{"formula": "gamma′-TaCo3 (1 1 0)", "case": "spin polarization neglected", "xc": "PBE", "surface energy [J/m2]": 3.0}
{"formula": "antiperovskite La3InO", "sg": "Pm-3m", "case": "(100) surface", "xc": "PBE", "surface energy [J/m2]": 0.8}
{"formula": "NaCuTe (0001)", "sg": "P6_3/mmc, hexagonal", "xc": "r²SCAN+rVV10", "surface energy [J/m2]": 0.5}
{"formula": "Y2MgNi2 (2 1 0)", "sg": "P4/mbm, tetragonal", "case": "spin polarization neglected", "xc": "r²SCAN", "surface energy [J/m2]": 1.3}
{"formula": "Mg2Au (2 0 1)", "sg": "Pnma, orthorhombic", "xc": "r²SCAN", "surface energy [J/m2]": 0.9}
{"formula": "NbPtGe (0 0 1)", "sg": "Pnma, orthorhombic", "xc": "r²SCAN", "surface energy [J/m2]": 1.9}
{"formula": "Rb2BaTe2 (01-12)", "sg": "P-3m1, trigonal", "xc": "r²SCAN+rVV10", "surface energy [J/m2]": 0.3}
{"formula": "K7CuSc8Cl16F16", "sg": "Fmm2", "case": "(100) surface", "xc": "r²SCAN", "surface energy [J/m2]": 0.4}
{"formula": "Ba2Rh (1 1 1)", "sg": "Fm-3m, cubic", "xc": "r²SCAN+rVV10", "surface energy [J/m2]": 0.5}
{"formula": "AuCu3-type YIn3 (1 0 0)", "xc": "r²SCAN+rVV10", "surface energy [J/m2]": 1.0}
{"formula": "LiMgHf2Si2", "sg": "P-4m2", "case": "(110) surface", "xc": "PBE", "surface energy [J/m2]": 1.4}
{"formula": "Y2Ag (1 0 1)", "sg": "Pnma, orthorhombic", "xc": "r²SCAN", "remark": "perhaps lowered by a distortion", "surface energy [J/m2]": 1.1}
{"formula": "YHfRh2", "sg": "Cmcm", "case": "(010) surface", "xc": "r²SCAN+rVV10", "surface energy [J/m2]": 1.3}
{"formula": "Ba3ScPo2Se3 (10-10)", "sg": "P6_3/mcm, hexagonal", "xc": "r²SCAN+rVV10", "surface energy [J/m2]": 0.5}
{"formula": "β-PtO2", "sg": "Pnnm", "case": "(120) surface", "xc": "r²SCAN", "remark": "may be polar", "surface energy [J/m2]": 1.8}
{"formula": "Pt2Pb3 (0001)", "sg": "P-3m1, trigonal", "xc": "r²SCAN+rVV10", "surface energy [J/m2]": 0.5}
{"formula": "Th7Ni3", "sg": "P63mc", "case": "(10-10) surface, no spin", "xc": "PBE", "surface energy [J/m2]": 1.2}
{"formula": "CuZnS2", "sg": "P3m1", "case": "(11-20) surface", "xc": "r²SCAN", "surface energy [J/m2]": 0.6}
{"formula": "La2MgPd2 (2 1 1)", "sg": "P4/mbm, tetragonal", "xc": "r²SCAN", "surface energy [J/m2]": 0.9}
{"formula": "CePdBi (0001)", "sg": "P6_3/mmc, hexagonal", "xc": "r²SCAN+rVV10", "surface energy [J/m2]": 1.1}
{"formula": "NiAs-type PtSb (10-10)", "sg": "P6_3/mmc, hexagonal", "xc": "PBE", "surface energy [J/m2]": 0.6}
{"formula": "W2MoSe6 (0 0 1)", "sg": "Cmcm, orthorhombic", "xc": "r²SCAN+rVV10", "surface energy [J/m2]": 0.2}
{"formula": "Mg2Ni5CuB (0 0 1)", "sg": "I4mm, tetragonal", "case": "spin polarization neglected", "xc": "r²SCAN", "surface energy [J/m2]": 2.0}
{"formula": "PtBe (3 1 0)", "sg": "Pm-3m, cubic", "xc": "r²SCAN", "surface energy [J/m2]": 1.9}
{"formula": "Th2N3H (0001)", "sg": "P3m1, trigonal", "xc": "r²SCAN+rVV10", "remark": "may be polar", "surface energy [J/m2]": 1.7}
{"formula": "CdI", "sg": "C2/m", "case": "(001) surface", "xc": "r²SCAN+D4", "surface energy [J/m2]": 0.1}
{"formula": "PtGa", "sg": "P213", "case": "(100) surface", "xc": "r²SCAN", "surface energy [J/m2]": 1.1}
{"formula": "LuZrSb (0 0 1)", "sg": "P4/nmm, tetragonal", "xc": "PBE", "surface energy [J/m2]": 0.8}
{"formula": "ZrRh (2 1 1)", "sg": "Pm-3m, cubic", "xc": "r²SCAN+rVV10", "surface energy [J/m2]": 1.9}
{"formula": "PaO2 (3 3 1)", "sg": "Fm-3m, cubic", "xc": "PBE", "surface energy [J/m2]": 1.1}
{"formula": "MgAl2O4 spinel", "sg": "Fd-3m", "case": "(110) surface", "xc": "r²SCAN", "surface energy [J/m2]": 2.6, "observed": "MgAl2O4 (spinel, Fd-3m): mean surface energy 1.8 J/m² (surface enthalpy, derived indirectly, oxide melt solution calorimetry)"}
{"formula": "Heusler ScCu2Al (1 0 0)", "xc": "PBE", "surface energy [J/m2]": 1.6}